Simulation summary

## non-crystalline ZnSnO₃, reaction Zn-O + HCl → Zn-Cl + H-O of one molecule with one Zn-O bond, post-reaction, one 2.1 Å Zn–O bond taken as typical, attacked Zn bonded to 6 O, leaving O to 3 Zn and 1 Sn angled at 89°, 107°, 148° from the bond
r²SCAN+rVV10 results
remark: a learned potential made the glass; other bonds change too; the molecule falls apart with no barrier
Zn–O distance (attacked atom to leaving atom): 3.15 Å
Zn–Cl distance (attacked atom to the molecule's Cl): 2.48 Å
Cl–H distance (Cl from the molecule, H the transferred atom): 2.40 Å
interatomic distance between the departing O and the migrating H: 1.02 Å